First-principles data

Mn2PtMo (F-43m, cubic) by WC -> near-Fermi-level density of states (DOS, window half-width ≈ 0.2 eV) 1.116 states/eV per atom, mean Fermi speed 2.484 10⁵ m/s, spin polarization near the Fermi level -9.39 %, largest on-site spin moment 3.161 μB
VZrN2 (Imm2, orthorhombic) by DFT (PBEsol) -> volume 10.3 Å³ per atom